First-principles data

Q: What does HSE give for a magnesium–fluorine defect pair (Mg<sub>Si</sub>–F<sub>i</sub>) in 4H-silicon carbide (P6<sub>3</sub>mc) (4H polytype, charge 0, spin 1/2, on the quasi-cubic site of Si, about Cs symmetry, nucleus: Si with 4 C at 1.86 to 1.93 Å and 1 Mg at 2.64 Å, 1.86 Å from the atom with the most spin) (remark: the isotropic part lacks core polarization)?
A: The ²⁹Si Fermi contact term is 28.4 MHz and the b(²⁹Si) (A∥ = a + 2b) is -1.24 MHz.